Calculated properties

## LaSbTe (P4/nmm), (001) surface
r²SCAN+rVV10 results
surface formation energy: 0.5 J m-2

## Sc5Pb3 (P63/mcm), (10-12) surface
r²SCAN results
surface formation energy: 1.1 J m-2

## beta-MgAgSb, (001) surface
r²SCAN results
surface formation energy: 0.4 J m-2

## Ti4V3Mn5 (Amm2), (001) surface
r²SCAN results
surface formation energy: 2.3 J m-2